Relaxed structures from a DFT study of a Si vacancy near the interface of HfO2/SiO2 on Si(110)

They can include metastable forms and reference structures, such as a clean host or a free molecule. Learned potentials proposed many of the starting structures, and made any amorphous part.

A periodic cell (H4Hf34O130Si121, charge -1, net moment 1 μB), relaxed in r2SCAN:
289
Lattice="10.8885 0 0 0 11.549 0 -0.6497 0.8591 35.8661" pbc="T T T"
Si 2.437 5.86 0.207
Si 8.057 6.009 0.337
Si 1.209 7.916 0.35
Si 6.756 7.992 0.33
Si 2.581 9.871 0.289
Si 6.797 3.97 0.405
Si 7.953 10.055 0.402
Si 2.63 2.142 0.518
Si 1.275 0.232 0.646
Si 6.54 0.393 0.573
Si 8.149 2.062 0.584
Si 1.146 3.947 0.587
Si 3.968 5.974 2.131
Si 5.392 4.073 2.331
Si 9.379 5.991 2.328
Si 5.345 7.925 2.25
Si 10.771 7.928 2.333
Si 3.92 9.815 2.274
Si 9.379 9.873 2.341
Si 3.966 2.185 2.429
Si 5.224 0.216 2.452
Si 9.482 2.107 2.49
Si 10.743 4.067 2.504
Si 10.823 0.184 2.572
Si 2.649 5.999 4.18
Si 6.66 7.915 4.232
Si 6.679 0.194 4.304
Si 8.036 2.12 4.337
Si 2.587 2.161 4.332
Si 6.705 4.076 4.288
Si 8.045 6.009 4.266
Si 1.237 7.905 4.268
Si 2.611 9.815 4.267
Si 8.048 9.829 4.292
Si 1.257 4.1 4.369
Si 1.28 0.196 4.474
Si 5.333 0.206 6.225
Si 3.977 2.139 6.217
Si 5.347 4.056 6.209
Si 3.982 5.994 6.17
Si 9.401 6 6.193
Si -0.112 7.913 6.207
Si 5.339 7.929 6.182
Si 3.963 9.835 6.207
Si 9.412 9.841 6.241
Si 9.421 2.119 6.266
Si 10.757 4.072 6.277
Si -0.091 0.201 6.415
Si 6.697 0.201 8.148
Si 2.6 2.122 8.119
Si 6.72 4.023 8.133
Si 2.583 5.98 8.102
Si 8.017 5.991 8.091
Si 1.247 7.932 8.128
Si 6.7 7.941 8.106
Si 2.587 9.868 8.142
Si 8.117 2.09 8.229
Si 1.236 4.048 8.197
Si 8.114 9.863 8.217
Si 1.227 0.23 8.431
Si 5.311 4.026 10.013
Si 3.931 5.933 10.042
Si 9.426 6.022 9.951
Si 5.259 7.88 9.968
Si -0.149 7.964 10.025
Si 5.279 11.754 10.03
Si 3.904 2.14 10.054
Si -0.163 4.092 10.12
Si 3.925 9.824 10.08
Si 9.529 2.066 10.18
Si 9.534 9.997 10.174
Si 0.237 0.33 10.799
Si 2.176 1.976 11.676
Si 6.808 4.027 11.819
Si 8.078 5.974 11.829
Si 6.705 7.856 11.777
Si 1.264 7.843 11.887
Si 6.647 11.758 11.928
Si 8.05 2.08 11.998
Si 2.556 5.909 11.993
Si 2.484 9.835 11.961
Si 8.005 9.8 11.971
Si 1.072 4.024 12.121
Si 10.644 11.688 13.341
Si 3.634 2.247 13.464
Si 5.25 3.994 13.47
Si 5.069 0.42 13.641
Si 5.383 7.943 13.657
Si 4.072 9.866 13.717
Si 4.044 5.963 13.803
Si 9.296 5.952 13.808
Si -0.084 7.752 13.767
Si 9.471 9.66 13.813
Si 9.191 1.874 14.053
Si 10.471 3.942 14.109
O 1.142 0.352 14.323
H 5.679 0.769 14.934
H 8.328 6.155 14.926
O 6.378 8.291 14.922
O 3.094 2.724 15.009
O 5.49 3.778 15.14
O 0.81 7.765 15.193
O 3.442 5.411 15.278
O 8.775 9.322 15.299
O 3.868 9.507 15.342
O 8.237 1.462 15.376
O 0.262 4.192 15.635
Si 3.965 3.916 15.762
Si 7.273 9.212 15.887
Si 1.231 11.6 15.906
O 6.82 10.769 16.048
O 0.416 10.217 16.131
Si 0.847 8.704 16.493
Si 7.59 0.561 16.567
O 2.704 11.402 16.563
O 0.547 1.18 16.814
Si 3.384 9.945 16.797
Si -0.12 4.462 17.162
O 2.298 8.799 17.211
O 7.146 8.499 17.327
O 3.925 3.798 17.362
O 9.421 5.36 17.35
O 6.51 1.39 17.486
O -0.175 8.194 17.619
O 8.756 11.619 17.599
O 10.44 3.121 18.006
O 1.074 5.231 17.958
O 4.42 10.019 18.049
Si 0.502 1.852 18.264
O 7.042 5.87 18.606
Si 8.634 5.743 18.682
O 1.933 2.248 18.949
Si 6.488 1.791 19.059
O 8.965 7.32 19.14
Hf 6.83 7.926 19.137
Si 10.445 8.039 19.178
O 7.279 3.158 19.303
Hf 3.61 3.688 19.287
O -0.084 0.919 19.504
Hf 9.096 11.132 19.451
Si 1.248 5.572 19.551
O 4.747 7.943 19.604
Si 4.18 9.52 19.59
O 4.978 2.048 19.707
O 2.836 5.595 19.805
O 7.238 0.612 19.936
O 0.594 7.029 19.882
O 7.681 9.614 19.85
O 10.337 9.445 19.973
O 8.97 4.976 20.072
O 2.688 9.803 20.104
O 4.994 4.756 20.447
O 0.565 4.421 20.451
Hf 6.968 4.539 20.69
O 5.187 10.166 20.681
Hf 1.583 1.433 21.008
O 6.653 6.703 20.981
O 2.954 2.942 21.084
Hf 4.444 6.625 21.342
O 9.006 11.303 21.503
Hf 6.88 10.758 21.551
O 3.15 12.021 21.745
Hf 4.558 2.099 21.928
Hf 10.075 4.676 21.895
O 6.362 3.054 22.031
O 3.051 7.952 21.978
O 0.693 11.189 21.956
O 9.514 7.421 22.057
Hf 2.458 9.986 22.107
Hf 9.956 9.42 22.193
O 8.045 5.018 22.511
O 7.763 9.199 22.547
O 9.429 2.877 22.644
O 5.638 12.011 22.596
O 0.997 2.142 22.78
O 3.389 5.57 22.758
Hf 7.695 7.116 22.781
O 0.912 8.772 22.921
O 0.5 5.548 22.982
O 5.571 7.408 23.066
Hf 10.115 0.874 23.197
Hf 1.764 6.978 23.427
O 3.737 2.886 23.679
Hf 7.561 2.921 23.716
O 3.768 10.017 23.723
O 8.222 0.992 23.885
O 9.754 10.484 23.858
O 5.966 4.691 24.421
Hf 3.999 4.829 24.495
Hf 4.96 11.683 24.544
Hf 4.861 8.491 24.588
O 6.273 10.128 24.604
Hf 1.886 2.286 24.7
O 8.317 6.755 24.732
O 6.032 1.885 24.775
O 3.312 7.114 24.807
O 0.174 1.135 24.982
O 3.118 0.774 25.23
O 2.067 4.268 25.237
O 0.665 6.811 25.351
Hf 8.266 10.551 25.389
O 7.946 3.53 25.618
Hf 7.141 5.456 25.991
O 5.849 7.087 25.976
O 9.716 9.245 25.997
Hf 9.783 7.359 26.108
O 8.862 12.037 26.474
O 3.883 5.407 26.624
O 4.486 9.234 26.576
O 5.255 11.81 26.612
Hf 6.442 2.349 26.719
Hf 1.743 5.668 26.773
O 1.582 2.049 26.861
O 7.354 9.829 27.048
Hf -0.117 12.068 27.035
O 4.398 2.565 27.177
O 8.57 6.144 27.311
Hf 3.242 0.801 27.388
O 6.222 4.282 27.383
Hf 4.443 7.334 27.439
O 1.728 10.838 27.358
O 0.135 4.678 27.553
O 2.428 7.538 27.591
Hf 5.706 10.201 27.891
O -0.154 7.44 27.982
Hf 1.109 9.045 28.263
Hf 4.392 4.178 28.414
O 6.821 1.664 28.506
O -0.441 1.76 28.47
O 2.454 4.551 28.45
O -0.501 10.466 28.487
Hf 1.026 3.047 28.689
O 5.34 8.5 28.917
Hf 9.764 5.686 28.967
O 4.893 6.059 29.012
O 4.284 11.438 28.994
O 2.622 1.833 29.244
O 8.034 11.301 29.641
O 8.256 4.617 29.709
Si 9.501 10.65 29.844
Si 7.307 1.167 29.952
O 0.198 4.357 30.118
O 1.727 8.969 30.074
O 4.662 3.296 30.322
O 9.203 9.182 30.351
Hf 4.095 1.14 30.577
O 8.339 2.19 30.634
O 9.73 6.747 30.641
Hf 5.351 7.221 30.624
O 6.021 0.916 30.892
O -0.5 11.496 30.891
O 7.215 7.549 31.041
Si 8.174 3.747 31.063
Si 8.78 7.905 31.221
O 3.987 8.406 31.358
Si 2.393 8.495 31.495
O 0.428 2.322 31.613
Si 0.06 3.91 31.693
Si 5.185 4.048 31.722
O 4.821 5.598 31.697
O 6.787 3.912 31.863
O 1.798 7.048 31.912
Si -0.222 0.915 32.141
O 9.395 4.096 32.095
O 3.296 11.783 32.119
O 1.116 4.662 32.653
O 2.002 9.523 32.666
O 4.447 3.119 32.848
O 8.998 8.326 32.768
O 9.312 1.155 32.983
O 0.87 11.803 33.111
Si 1.298 6.198 33.188
Si 2.288 11.039 33.152
O -0.177 6.616 33.663
Si 9.6 7.683 34.107
Si 4.396 3.07 34.486
O 2.284 6.412 34.477
Si 9.007 1.17 34.568
O 2.757 10.959 34.711
O 8.445 6.9 34.918
O 8.217 11.346 34.944
O 5.087 1.704 35.035
O 8.194 2.515 34.981
O 2.851 3.074 34.965
O 5.162 4.42 34.986
O -0.588 8.835 35.005
H 5.207 8.831 35.001
O -0.47 1.248 35.31
H -0.447 4.631 35.31

A periodic cell (H4Hf34O130Si121), relaxed in r2SCAN:
289
Lattice="10.8885 0 0 0 11.549 0 -0.6497 0.8591 35.8661" pbc="T T T"
Si 2.4 5.844 0.204
Si 8.021 5.993 0.326
Si 1.176 7.902 0.35
Si 6.715 7.972 0.321
Si 2.548 9.856 0.286
Si 6.762 3.954 0.404
Si 7.909 10.035 0.389
Si 2.59 2.127 0.511
Si 1.239 0.213 0.641
Si 6.499 0.375 0.564
Si 8.109 2.043 0.576
Si 1.107 3.931 0.578
Si 3.928 5.955 2.13
Si 5.306 7.904 2.243
Si 5.354 4.056 2.332
Si 9.34 5.972 2.322
Si 10.732 7.909 2.329
Si 3.883 9.795 2.274
Si 9.34 9.851 2.327
Si 5.183 0.198 2.443
Si 3.927 2.168 2.427
Si 9.444 2.088 2.481
Si 10.703 4.048 2.495
Si 10.782 0.164 2.562
Si 2.603 5.978 4.174
Si 6.62 7.891 4.223
Si 6.642 0.174 4.288
Si 2.546 2.145 4.329
Si 7.995 2.103 4.324
Si 6.663 4.056 4.29
Si 8.006 5.987 4.26
Si 1.196 7.884 4.263
Si 2.572 9.79 4.266
Si 8.006 9.804 4.274
Si 1.213 4.08 4.361
Si 1.245 0.176 4.454
Si 5.289 0.185 6.2
Si 3.937 2.118 6.216
Si 5.299 4.044 6.212
Si 3.93 5.97 6.163
Si 9.361 5.98 6.185
Si 5.293 7.893 6.17
Si 10.743 7.885 6.204
Si 3.932 9.809 6.204
Si 9.368 9.807 6.224
Si 9.373 2.11 6.255
Si 10.72 4.056 6.269
Si 10.738 0.182 6.367
Si 2.562 2.111 8.129
Si 6.668 4.036 8.137
Si 2.568 5.949 8.121
Si 8.004 5.979 8.098
Si 1.223 7.894 8.121
Si 6.633 7.895 8.102
Si 2.568 9.816 8.149
Si 6.644 11.737 8.117
Si 8.03 2.1 8.194
Si 1.205 4.029 8.187
Si 8.017 9.819 8.164
Si 1.211 11.731 8.331
Si 9.452 5.976 9.942
Si 3.92 2.139 10.028
Si -0.135 7.922 10.035
Si 5.226 7.866 9.993
Si 5.236 11.734 9.995
Si 9.427 2.072 10.127
Si -0.154 4.037 10.124
Si 5.322 4.028 10.068
Si 3.897 5.918 10.088
Si 3.892 9.811 10.102
Si 9.384 9.844 10.112
Si -0.096 11.724 10.372
Si 8.117 5.952 11.811
Si 6.718 7.809 11.774
Si 2.475 2.231 11.883
Si 6.875 3.997 11.859
Si 6.587 11.74 11.873
Si 8.06 1.991 12.024
Si 1.227 7.871 11.953
Si 7.942 9.804 11.974
Si 2.527 5.934 12.055
Si 2.573 9.795 12.107
Si 1.041 4.045 12.17
Si 1.383 11.801 12.397
Si 3.91 2.365 13.643
Si 5.436 4.105 13.602
Si 5.121 0.39 13.679
Si 5.462 7.905 13.681
Si 9.274 5.933 13.821
Si 4.076 5.983 13.836
Si -0.173 7.864 13.802
Si 4.193 9.801 13.824
Si 9.369 9.886 13.869
O 1.27 0.513 14.089
Si 9.165 1.553 14.104
Si 10.439 3.831 14.143
H 5.896 0.737 14.87
H 8.264 6.098 14.905
O 6.48 8.191 14.936
O 3.323 2.805 15.16
O 0.691 7.811 15.232
O 5.678 3.996 15.276
O 3.522 5.492 15.343
O 8.73 9.418 15.327
O 8.143 1.377 15.402
O 3.98 9.387 15.429
O 0.246 4.149 15.631
Si 1.305 11.695 15.672
O 0.446 10.327 15.832
Si 4.138 4.053 15.885
Si 7.242 9.182 15.946
O 6.713 10.71 16.135
O 2.773 11.423 16.326
Si 0.756 8.863 16.447
Si 7.511 0.499 16.634
O 0.655 1.219 16.684
Si 3.372 9.981 16.786
Si -0.098 4.423 17.176
O 2.186 8.943 17.196
O 9.461 5.343 17.381
O 7.146 8.451 17.361
O 6.455 1.367 17.526
O 4.077 3.929 17.469
O -0.315 8.516 17.592
O 8.72 11.582 17.608
O 1.128 5.183 17.928
O 10.473 3.063 17.986
O 4.348 10.079 18.074
Si 0.569 1.801 18.191
O 7.054 5.87 18.62
Si 8.645 5.741 18.699
O 1.969 2.226 18.921
Si 6.462 1.794 19.098
O 8.989 7.321 19.128
Si 10.423 8.117 19.134
Hf 6.826 7.916 19.19
O 7.258 3.161 19.308
Hf 3.598 3.717 19.349
O -0.025 0.837 19.404
Si 1.267 5.627 19.506
Hf 9.095 11.135 19.474
O 4.744 7.971 19.614
Si 4.167 9.546 19.614
O 0.651 7.119 19.7
O 4.96 2.052 19.75
O 2.847 5.637 19.812
O 7.679 9.618 19.855
O 7.234 0.62 19.96
O 10.319 9.459 20.028
O 8.957 4.971 20.089
O 2.678 9.812 20.142
O 0.553 4.531 20.437
O 4.98 4.755 20.508
Hf 6.962 4.535 20.709
O 5.192 10.19 20.687
Hf 1.587 1.396 21.003
O 6.649 6.703 20.992
O 2.923 2.933 21.11
Hf 4.434 6.638 21.373
O 9.004 11.317 21.514
Hf 6.878 10.77 21.576
O 3.149 12.015 21.766
Hf 10.073 4.707 21.911
Hf 4.549 2.104 21.956
O 6.362 3.047 22.044
O 3.038 7.956 22.001
O 0.684 11.18 21.962
O 9.521 7.392 22.065
Hf 2.447 9.981 22.144
Hf 9.953 9.41 22.214
O 8.036 5.022 22.526
O 7.772 9.19 22.542
O 5.629 12.016 22.612
O 9.434 2.895 22.65
O 0.994 2.121 22.771
O 3.386 5.578 22.781
Hf 7.696 7.112 22.803
O 0.509 5.538 23.014
O 0.901 8.767 22.953
O 5.571 7.416 23.076
Hf 10.11 0.882 23.206
Hf 1.76 6.976 23.463
O 3.729 2.894 23.695
Hf 7.562 2.93 23.729
O 3.765 10.016 23.747
O 8.217 1.005 23.887
O 9.742 10.49 23.868
O 5.964 4.697 24.434
Hf 3.998 4.831 24.518
Hf 4.866 8.494 24.611
O 6.279 10.129 24.605
Hf 4.959 11.686 24.564
Hf 1.877 2.289 24.707
O 8.315 6.762 24.748
O 6.028 1.889 24.788
O 3.316 7.117 24.831
O 0.164 1.142 24.99
O 3.113 0.779 25.238
O 2.06 4.27 25.253
O 0.661 6.815 25.373
Hf 8.264 10.549 25.408
O 7.944 3.533 25.633
Hf 7.138 5.455 26.01
O 5.846 7.088 25.992
O 9.723 9.252 26.014
Hf 9.779 7.365 26.13
O 8.85 12.043 26.485
O 3.878 5.407 26.641
O 4.487 9.237 26.591
O 5.253 11.807 26.625
Hf 6.441 2.347 26.732
Hf 1.737 5.666 26.794
O 1.574 2.049 26.87
Hf -0.124 12.068 27.044
O 7.35 9.821 27.06
O 4.394 2.563 27.187
O 8.564 6.147 27.328
Hf 3.235 0.801 27.398
O 6.218 4.28 27.396
O 1.72 10.839 27.368
Hf 4.436 7.335 27.453
O 0.126 4.676 27.569
O 2.422 7.539 27.607
Hf 5.706 10.201 27.91
O -0.16 7.438 28.001
Hf 1.102 9.046 28.273
Hf 4.386 4.176 28.423
O 6.807 1.658 28.521
O -0.448 1.754 28.483
O 2.447 4.55 28.466
O -0.511 10.465 28.495
Hf 1.018 3.045 28.697
O 5.329 8.502 28.934
Hf 9.754 5.681 28.982
O 4.886 6.058 29.024
O 4.274 11.436 29.005
O 2.612 1.83 29.254
O 8.243 4.616 29.726
O 8.021 11.295 29.655
Si 9.488 10.643 29.851
Si 7.293 1.161 29.967
O 0.184 4.344 30.133
O 1.718 8.972 30.087
O 4.653 3.29 30.329
O 9.19 9.173 30.354
Hf 4.082 1.134 30.586
O 8.326 2.185 30.647
Hf 5.338 7.218 30.635
O 9.723 6.739 30.659
O 6.008 0.91 30.909
O -0.509 11.483 30.902
O 7.204 7.539 31.049
Si 8.159 3.742 31.076
Si 8.766 7.898 31.224
O 3.974 8.4 31.378
Si 2.379 8.492 31.505
O 0.413 2.312 31.637
Si 0.042 3.899 31.705
Si 5.171 4.044 31.727
O 4.807 5.593 31.71
O 6.772 3.903 31.881
O 1.78 7.045 31.922
O 9.379 4.087 32.112
O 3.275 11.781 32.133
Si -0.238 0.903 32.15
O 1.096 4.655 32.668
O 1.983 9.515 32.682
O 4.421 3.114 32.849
O 8.979 8.323 32.774
O 9.288 1.137 32.984
O 0.847 11.793 33.134
Si 1.279 6.192 33.191
Si 2.268 11.032 33.158
O -0.192 6.613 33.684
Si 9.573 7.674 34.108
Si 4.359 3.059 34.48
O 2.264 6.401 34.487
Si 8.966 1.151 34.56
O 2.736 10.948 34.724
O 8.416 6.886 34.919
O 8.173 11.328 34.937
O 5.047 1.69 35.033
O 8.152 2.496 34.977
O 2.815 3.058 34.967
O 5.118 4.406 34.997
O -0.631 8.827 35.022
H 5.158 8.808 34.999
O -0.521 1.228 35.325
H -0.492 4.614 35.309

A periodic cell (H4Hf34O130Si121), relaxed in r2SCAN:
289
Lattice="10.8885 0 0 0 11.549 0 -0.6497 0.8591 35.8661" pbc="T T T"
Si 2.399 5.913 0.191
Si 8.017 6.067 0.31
Si 1.175 7.971 0.333
Si 6.713 8.049 0.311
Si 2.545 9.923 0.271
Si 6.759 4.027 0.368
Si 7.91 10.107 0.391
Si 8.111 2.118 0.54
Si 2.591 2.203 0.489
Si 1.24 0.291 0.595
Si 6.502 0.447 0.567
Si 1.104 4.006 0.571
Si 3.924 6.043 2.113
Si 5.302 7.991 2.234
Si 5.353 4.147 2.296
Si 9.335 6.061 2.308
Si 10.728 7.993 2.313
Si 3.877 9.88 2.266
Si 9.335 9.933 2.326
Si 5.179 0.282 2.444
Si 9.442 2.175 2.447
Si 3.93 2.258 2.398
Si 10.777 0.248 2.505
Si 10.698 4.138 2.483
Si 6.666 4.163 4.247
Si 2.602 6.081 4.161
Si 8.005 6.091 4.247
Si 6.614 7.989 4.218
Si 6.636 0.266 4.292
Si 2.541 2.246 4.29
Si 7.981 2.2 4.284
Si 1.183 7.978 4.254
Si 2.563 9.882 4.258
Si 7.999 9.897 4.275
Si 1.244 0.274 4.383
Si 1.205 4.184 4.35
Si 3.937 6.092 6.147
Si 5.284 0.282 6.209
Si 3.956 2.236 6.153
Si 9.352 2.216 6.21
Si 5.301 4.162 6.157
Si 9.33 6.094 6.196
Si 5.305 8.023 6.18
Si 10.732 7.987 6.203
Si 3.918 9.911 6.204
Si 9.357 9.91 6.225
Si 10.713 0.289 6.259
Si 10.699 4.166 6.256
Si 2.588 2.235 8.043
Si 1.234 0.325 8.144
Si 7.999 2.198 8.143
Si 6.639 4.132 8.092
Si 2.564 6.059 8.095
Si 7.935 6.105 8.101
Si 1.206 7.997 8.127
Si 6.614 0.278 8.156
Si 1.195 4.146 8.164
Si 6.614 8.069 8.151
Si 2.552 9.926 8.155
Si 8.078 9.977 8.223
Si 3.846 2.187 10.01
Si 9.424 2.238 10.039
Si 5.279 4.068 10.006
Si 3.915 5.996 10.043
Si 9.351 6.135 9.955
Si -0.165 8.038 10.044
Si 5.155 8.01 10.036
Si 5.21 0.246 10.068
Si 10.672 4.225 10.073
Si 0.17 0.568 10.23
Si 3.723 9.948 10.221
Si 9.549 10.091 10.184
Si 2.048 2.014 11.576
Si 6.798 4.001 11.819
Si 8.014 5.997 11.849
Si 6.681 7.924 11.795
Si 1.184 7.815 11.945
Si 6.634 11.791 11.946
Si 8.104 2.063 11.971
Si 2.533 5.93 11.97
Si 8.042 9.858 12.021
Si 1.01 4.073 12.082
Si 2.185 9.923 12.238
Si 3.519 2.195 13.428
Si 5.17 3.963 13.408
Si 0.212 11.361 13.452
Si 5.032 0.431 13.643
Si 5.336 7.968 13.668
Si 9.213 5.838 13.848
Si 4.017 5.953 13.786
Si -0.13 7.602 13.841
Si 4.002 9.89 13.79
Si 9.416 1.699 13.936
Si 9.517 9.556 13.879
Si 10.483 3.871 14.116
O 1.355 11.779 14.607
O 6.35 8.302 14.918
H 5.606 0.779 14.957
O 2.996 2.712 14.955
H 8.233 6.014 14.958
O 5.405 3.694 15.061
O 3.412 5.384 15.247
O 0.828 7.672 15.22
O 8.476 1.215 15.251
O 8.778 9.267 15.339
O 3.934 9.645 15.431
O 0.254 4.157 15.633
Si 3.899 3.874 15.728
Si 7.261 9.184 15.912
O 6.846 10.754 16.034
Si 1.281 11.477 16.185
O 0.469 10.083 16.3
Si 7.727 0.488 16.53
Si 0.937 8.554 16.562
O 0.51 1.097 16.929
Si 3.455 9.864 16.933
O 2.698 11.3 16.938
Si -0.136 4.429 17.168
O 2.427 8.626 17.202
O 3.887 3.741 17.318
O 9.403 5.322 17.33
O 7.133 8.457 17.336
O 6.703 1.415 17.422
O 8.842 11.5 17.585
O -0.047 8.004 17.69
O 10.411 3.089 18.004
O 1.049 5.188 17.974
O 4.539 9.897 18.131
Si 0.48 1.846 18.342
O 7.056 5.831 18.616
Si 8.648 5.705 18.685
Si 6.574 1.758 19.021
O 1.932 2.235 18.967
O 8.982 7.283 19.137
Hf 6.849 7.88 19.165
Si 10.487 7.944 19.241
O 7.356 3.119 19.318
Hf 3.664 3.635 19.276
Hf 9.129 11.061 19.466
O -0.1 0.924 19.582
O 5.048 2.011 19.64
Si 1.256 5.468 19.579
O 4.771 7.852 19.655
Si 4.229 9.43 19.671
O 2.846 5.501 19.791
O 7.274 0.546 19.896
O 7.712 9.559 19.876
O 0.587 6.907 19.981
O 10.384 9.38 19.982
O 9.01 4.95 20.074
O 2.726 9.747 20.118
O 5.034 4.719 20.446
O 0.588 4.292 20.462
Hf 7.007 4.497 20.701
O 5.224 10.06 20.774
Hf 1.614 1.414 21.031
O 6.703 6.661 20.997
O 3.016 2.898 21.068
Hf 4.495 6.577 21.393
O 9.038 11.252 21.511
Hf 6.924 10.719 21.588
O 3.184 11.987 21.752
Hf 4.6 2.066 21.94
Hf 10.108 4.617 21.903
O 6.4 3.014 22.035
O 3.094 7.913 22.001
O 0.728 11.16 21.972
O 9.548 7.4 22.073
Hf 2.492 9.954 22.127
Hf 9.994 9.389 22.221
O 8.083 4.977 22.516
O 7.797 9.168 22.587
O 5.671 11.977 22.602
O 9.456 2.833 22.665
O 1.031 2.124 22.79
O 3.41 5.52 22.772
Hf 7.739 7.075 22.798
O 0.951 8.739 22.933
O 0.531 5.505 22.976
O 5.609 7.357 23.084
Hf 10.147 0.842 23.208
Hf 1.791 6.938 23.435
O 3.773 2.844 23.679
Hf 7.589 2.881 23.732
O 3.789 9.986 23.741
O 8.242 0.943 23.876
O 9.798 10.459 23.879
O 5.995 4.651 24.429
Hf 4.03 4.795 24.513
Hf 4.89 8.459 24.598
O 6.292 10.101 24.61
Hf 4.975 11.654 24.553
Hf 1.911 2.262 24.711
O 8.349 6.701 24.741
O 6.062 1.846 24.782
O 3.342 7.077 24.814
O 0.194 1.123 24.988
O 3.132 0.746 25.236
O 2.098 4.243 25.244
O 0.691 6.781 25.351
Hf 8.282 10.525 25.393
O 7.972 3.492 25.631
Hf 7.165 5.421 26.004
O 5.876 7.058 25.983
O 9.713 9.201 25.997
Hf 9.806 7.321 26.116
O 8.879 12.018 26.473
O 3.909 5.384 26.632
O 4.512 9.208 26.575
O 5.262 11.785 26.617
Hf 6.459 2.317 26.728
Hf 1.769 5.65 26.779
O 1.598 2.033 26.867
Hf -0.103 12.06 27.041
O 7.371 9.825 27.061
O 4.412 2.547 27.171
O 8.588 6.12 27.323
Hf 3.255 0.782 27.394
O 6.247 4.249 27.394
Hf 4.464 7.314 27.443
O 1.743 10.821 27.36
O 0.154 4.666 27.559
O 2.448 7.521 27.596
Hf 5.72 10.187 27.899
O -0.135 7.421 27.99
Hf 1.125 9.031 28.264
Hf 4.412 4.159 28.412
O 6.814 1.621 28.515
O -0.429 1.752 28.475
O 2.472 4.537 28.457
O -0.488 10.459 28.479
Hf 1.041 3.038 28.691
O 5.345 8.486 28.922
Hf 9.782 5.672 28.979
O 4.917 6.04 29.014
O 4.294 11.421 29.002
O 2.635 1.822 29.247
O 8.264 4.612 29.716
O 8.04 11.279 29.659
Si 9.514 10.637 29.836
Si 7.309 1.145 29.965
O 0.209 4.339 30.129
O 1.744 8.975 30.076
O 4.677 3.28 30.318
O 9.233 9.159 30.323
Hf 4.103 1.127 30.577
O 8.341 2.181 30.627
Hf 5.361 7.213 30.622
O 9.744 6.729 30.659
O 6.028 0.899 30.913
O -0.489 11.487 30.884
O 7.227 7.542 31.03
Si 8.176 3.735 31.064
Si 8.79 7.899 31.206
O 3.997 8.394 31.368
Si 2.404 8.495 31.496
O 0.434 2.315 31.644
Si 0.059 3.902 31.705
Si 5.19 4.043 31.713
O 4.827 5.591 31.695
O 6.79 3.898 31.87
O 1.792 7.051 31.908
Si -0.231 0.904 32.139
O 9.393 4.081 32.102
O 3.277 11.793 32.121
O 1.095 4.675 32.674
O 8.992 8.354 32.749
O 2.014 9.517 32.676
O 4.43 3.127 32.837
O 9.284 1.144 32.956
Si 2.275 11.04 33.148
O 0.843 11.779 33.124
Si 1.28 6.217 33.185
O -0.187 6.652 33.675
Si 9.583 7.723 34.093
Si 8.971 1.21 34.533
Si 4.356 3.112 34.467
O 2.265 6.447 34.479
O 2.747 10.98 34.712
O 8.142 2.551 34.938
O 2.809 3.134 34.941
O 8.421 6.951 34.91
O 5.03 1.749 35.044
O 5.12 4.466 34.962
O -0.621 8.885 34.994
H 5.153 8.893 34.991
O 8.197 11.39 34.953
O -0.5 1.335 35.263
H -0.498 4.686 35.304
